First-principles data

1. the reaction SiFI2* → SiI2* + F* on Si-terminated tetragonal MoSi2(112): r2SCAN+rVV10//rev-vdW-DF2 (remark: not checked against measurements; a pose with a barely broken bond is lower) ΔEr (each adsorbed species calculated separately) -0.30 eV
2. surface reaction CH₃NCH₂_ads → CH₃NCH_ads + H_ads on single-crystal Rh(111): rev-vdW-DF2 (remark: not checked against measurements) ΔEr (each adsorbed species calculated separately) -0.28 eV
3. NH₂/NH-terminated β-Si₃N₄(0001) (6.0 NH₂ nm⁻², 6.0 NH nm⁻²), reaction N-H* + N-Hf(NH2)3* → (N)2Hf(NH2)2* + NH3 (condensation; following N-H* + HfCl4 → N-HfCl3* + HCl and then N-HfCl3* + NH3 → N-HfCl2(NH2)* + HCl and then N-HfCl2(NH2)* + NH3 → N-HfCl(NH2)2* + HCl and then N-HfCl(NH2)2* + NH3 → N-Hf(NH2)3* + HCl; the grafted Hf is bonded to one N and two NH2 of the surface), 1.50 nm² surface cell: ωB97M-V//r2SCAN+rVV10 (remark: not checked against measurements) reaction energy with products at infinite separation -0.04 eV, reaction energy to separated products at the most favorable site found -0.11 eV, reaction energy to the adsorbed products, before desorption -0.41 eV, desorption energy of the gaseous product 0.37 eV
4. amorphous-phase SiO₂, reaction Si-O + HCl → Si-Cl + H-O of one molecule with one Si-O bond, lowest identified by screening such bonds: r2SCAN on r2SCAN+rVV10 geometries (remark: the same calculation in r2SCAN+rVV10 missed its lab check on reaction energies; a learned potential made the glass) ΔE_rxn (vs. free molecule + empty glass, negative = favourable) -0.15 eV
5. CH₃CCHC(CH₂)O* → CH₃CCHCCH₂* + O* on Al/Co-terminated CoAl(110): RPBE//rev-vdW-DF2 (remark: not checked against measurements) ΔEr (each adsorbed species calculated separately) -0.67 eV
6. H-passivated Si(100)-(2×1), each dimer atom bonded to one H, reaction Si-H* + B2H6 → Si-B2H5* + H2 (ligand exchange on a hydrogen-ended surface), 1.18 nm² surface cell: RPBE//r2SCAN+rVV10 (remark: not checked against measurements; other bonds change too) reaction energy with both reactants and products at infinite separation 0.34 eV, E_rxn with the gaseous product still adsorbed, relative to the separated reactants 0.36 eV, desorption energy of the gaseous product -0.02 eV
7. reaction Ta(HBr)N* → TaN* + HBr* on N-terminated ε-TaN(10-11): rev-vdW-DF2 (remark: this method puts whole depositions too far uphill) ΔEr (each adsorbed species calculated separately) -0.22 eV
8. the reaction cyclo[CH(O)CHCHCHCH]* → (Cp)* + O* on Mo(321): optB88-vdW//rev-vdW-DF2 (remark: not checked against measurements) ΔEr (each adsorbed species calculated separately) -1.93 eV
9. surface reaction CH₃CHCH₂_ads → CH₃CHCH_ads + H_ads on single-crystal Ru(0001): optB88-vdW//rev-vdW-DF2 (remark: not checked against measurements) ΔEr (each adsorbed species calculated separately) -0.31 eV
10. reaction Al(hfac)I2* → Al(hfac)I* + I* on Al-terminated θ-CuAl2(001), hfac: hexafluoroacetylacetonate: RPBE//rev-vdW-DF2 (remark: this method puts whole depositions too far uphill; an adsorbate has partly split) ΔEr (each adsorbed species calculated separately) -0.14 eV
11. bare W(110), reaction Hf(NO3)4 → HfN4O12* (with its ring open) at a full inhibitor layer of (dimethylamino)trimethylsilane (bound by SiMe3(NMe2) → SiC5H14N* + ½ H2; 2.0 per nm²), 1.48 nm² cell: r2SCAN+rVV10 (remark: not checked against measurements; other bonds change too; the inhibitors move aside, over an unknown barrier) reaction energy before product desorption, relative to the separated reactants -9.31 eV
12. CH₃CH₂CH₂* → CH₃CHCH₂* + H* on Ni/Si-terminated NiSi(111): r2SCAN+rVV10//rev-vdW-DF2 (remark: not checked against measurements) ΔEr (each adsorbed species calculated separately) -0.31 eV
13. clean (100) surface of TiN, reaction [C4H12NSi]* + Mo(NtBu)2(NMe2)2 → NMe2* + [C4H12NSi]Mo(NtBu)2(NMe2)* (Mo(NtBu)2(NMe2)2 = bis(tert-butylimido)bis(dimethylamido)molybdenum) at a full inhibitor layer of bis(dimethylamino)dimethylsilane (bound by SiMe2(NMe2)2 → SiC4H12N* + C2H6N*; 1.1 per nm²), 1.78 nm² supercell: optB88-vdW//r2SCAN+rVV10 (remark: not checked against measurements; other bonds change too) reaction energy before product desorption, relative to the separated reactants 0.73 eV
14. a-HfO₂ (6.7 OH/nm²), reaction O-H* + Hf(MeCp)2Me(OMe) → O-Hf(MeCp)2(OMe)* + CH4 (Hf(MeCp)2Me(OMe) = methoxo(methyl)bis(methylcyclopentadienyl)hafnium) at a full inhibitor layer of butanethiol (bound by BuSH + OH* → C4H9S* + H2O; 3.3 per nm²), 1.19 nm² supercell: ωB97M-V//r2SCAN+rVV10 (remark: not checked against measurements; a surface atom is drawn up, over an unknown barrier; one patch of a glass that a learned potential made; the separated products may be too high) reaction energy to the fully separated products, referenced to the separated reactants -0.62 eV
15. Nb(110) with a terrace Cl density of 0.8 per nm², etch step *Nb + *Cl → NbCl(g) (the Nb is an adatom, and takes Cl from the terrace), 1.23 nm² surface cell: r2SCAN+rVV10 (remark: not checked against measurements; the open-shell product is less sure) ΔE_rxn (to separated products) 5.86 eV, product desorption energy 5.61 eV
16. clean (001) surface of C54-TiSi₂, reaction Ru(cymene)(chd) → C16H21Ru* + H* (by C-H scission; Ru(cymene)(chd) = (1,3-cyclohexadiene)(p-cymene)ruthenium), 1.57 nm² supercell: rev-vdW-DF2//r2SCAN+rVV10 (remark: not checked against measurements; the slab has a lower form) reaction energy before product desorption, relative to the separated reactants -3.09 eV
17. amorphous La2O3, reaction La-O + HF → La-F + H-O of one molecule with one La-O bond, at one 2.36 Å bond picked for a low transition state, with the attacked La bonded to 6 O, and the leaving O to 3 La at angles of 106° and 106° to the bond: PBE0-D3(BJ) on r2SCAN+rVV10 geometries (remark: the same calculation in r2SCAN+rVV10 missed its lab check on reaction energies; a learned potential made the glass; other bonds change too; the search is unsure in glasses with a metal; the molecule falls apart with no barrier; the attacked bond doesn't fully break) ΔE_rxn (vs. free molecule + empty glass, negative = favourable) -2.44 eV
18. reaction Ir(Me-amd)* + H* → Ir* + HMe-amd* on Si-terminated IrSi(011) (axes b < a < c), HMe-amd: N,N'-dimethylacetamidine, Me-amd: N,N'-dimethylacetamidinate: RPBE//rev-vdW-DF2 (remark: this method puts whole depositions too far uphill) ΔEr (each adsorbed species calculated separately) 0.36 eV
19. amorphous Al2O3 with 7.2 OH per nm², reaction O-[C3H9Si]* + Ru(EtCp)2 → O-Ru(EtCp)* + [C3H9Si]EtCp (Ru(EtCp)2 = bis(ethylcyclopentadienyl)ruthenium) at a full inhibitor layer of (dimethylamino)trimethylsilane (bound by SiMe3(NMe2) + H* → SiC3H9* + C2H7N; 2.7 per nm²), 1.11 nm² cell: HSE06-D3(BJ)//r2SCAN+rVV10 (remark: not checked against measurements; one patch of a glass that a learned potential made; the slab has a lower form) reaction energy before product desorption, relative to the separated reactants 3.50 eV, reaction energy to the fully separated products, referenced to the separated reactants 3.91 eV
20. dissociation of adsorbed CH₃CH into CH₂CH* and H* on Si-terminated TaSi₂(101̄2): r2SCAN+rVV10//rev-vdW-DF2 (remark: not checked against measurements) ΔEr (each adsorbed species calculated separately) -0.18 eV
21. amorphous-phase GeSe₂, reaction Se-Se + HF → Se-F + H-Se of one molecule with one Se-Se bond, lowest identified by screening such bonds: PBE0-D3(BJ) on r2SCAN+rVV10 geometries (remark: the same calculation in r2SCAN+rVV10 missed its lab check on reaction energies; a learned potential made the glass) ΔE_rxn (vs. free molecule + empty glass, negative = favourable) 0.93 eV
22. loss of one Cl from SiCl₃OC(CH₃)(CHC(CH₃)(O))* to form SiCl₂OC(CH₃)(CHC(CH₃)(O))* and Cl* on mixed Co/Si-terminated CoSi(100): rev-vdW-DF2 (remark: not checked against measurements; a lower, chelated state may have been missed) ΔEr (each adsorbed species calculated separately) -1.19 eV
23. decomposition of adsorbed Al(N(CH₃)₂)F to surface-bound Al(N(CH₃)₂) and an adsorbed fluorine atom on the Al/Rh-terminated (110) surface of RhAl: RPBE//rev-vdW-DF2 (remark: this method puts whole depositions too far uphill) ΔEr (each adsorbed species calculated separately) 0.69 eV
24. reaction Ir(CH2CHCHCH2)(Cp)* + O* → Ir(cyclo[CCHCHCHCH])(CH2CHCHCH2)* + OH* on Ir(111): r2SCAN+rVV10//rev-vdW-DF2 (remark: this method puts whole depositions too far uphill) ΔEr (each adsorbed species calculated separately) -3.28 eV